DFT results

crystal & symmetry & method & bulk modulus [GPa] \\
\hline
Mo2H & I41/amd & HSE06 hybrid DFT & 257 \\
Ti4PdInC2 & P-6m2, no. 187 & PET-OMAD-S (machine-learned potential) & 147 \\